Simulation summary

[GGA-PBEsol] Co5PdNi6 (Cmmm), (010) slab, 15.7 Å film: work function = 4.86 eV